Calculated properties

Calculations on a nanosheet of InGaSe₂ [P-3m1, trigonal] (layer count 2) with DFT-LDA yield a cleavage energy Ecl of 0.15 J/m².

With HSE06 hybrid DFT, we obtain for the Sb(Se) defect (site 2 of 4) in Cd₃Hg₃S₂Se₄ [P3m1, trigonal] (8.33% Sb doping) (remark: doubtful: the k-mesh, or the interpolation on it, may be too coarse) a net magnetic moment of the simulation cell (spin only) of 0.000 Bohr magnetons and a largest local spin magnetic moment μ_spin of 0.000 Bohr magnetons.

With GGA-PBE, we obtain for the (100) surface plane of Hf₄AuCu [C2/m, monoclinic] (17.2 Å slab) a ⟨dNN⟩ of 2.862 angstrom, a film thickness measured between the outermost atomic centers of 14.96 angstrom and a shortest interatomic distance of 2.778 angstrom.

With MACE-MPA-0 (machine-learned potential), we obtain for the neutral V(O) defect (next to 3 Be and 1 Zn) in BeZnO₂ [P3m1, trigonal] (pure-element reservoirs, 36-atom supercell) an E_f of 5.66 eV.